DFT results

Crystal; Case; Method; Remark; Log10 of the rate constant of crossing the barrier in s⁻¹ (from the adsorbed state, 25 °C); Log10 of the rate constant of crossing the barrier in s⁻¹ (from the adsorbed state, 250 °C); Log10 of the rate constant of crossing the barrier in s⁻¹ (from the adsorbed state, 600 °C)
β-Si₃N₄(10-10) with 4.5 × 10¹⁴ NH₂/cm² and 4.5 × 10¹⁴ NH/cm²; etch step (*N)3Si(NH2) + HCl(g) → (*N)2SiCl(NH2) + *NH (HCl breaking the Si-N back bond), 1.32 nm² cell; transition-state theory on rev-vdW-DF2//r²SCAN+rVV10; "r2SCAN+rVV10 missed its lab check on barriers; a higher saddle may lie on the way; a proton is already shared or passed in the adsorbed state; the saddle covers only a later part of the step"; -23.6; -8.1; 0.2